According to HSE06 on r²SCAN+rVV10 geometries, cubic zinc-blende GaN with 6.25% of the cations substituted by Mg and 2.08% by W (stress-free, one quasi-random Ga44Mg3WN48 cell) (remark: not checked against measurements) has a ΔE_v relative to wurtzite (anion alignment) of -0.09 eV and a shift of the conduction band minimum from its wurtzite-phase value, referenced to the anions of 0.19 eV.
According to HSE06 on r²SCAN+rVV10 geometries, rocksalt-structured AlN with 4.17% of its cation sites taken by Sr and 4.17% by Si (stress-free, one quasi-random Al44Sr2Si2N48 cell) (remark: not checked against measurements) has a ΔE_v relative to wurtzite (anion alignment) of 0.41 eV and a shift of the conduction band minimum from its wurtzite-phase value, referenced to the anions of 0.59 eV.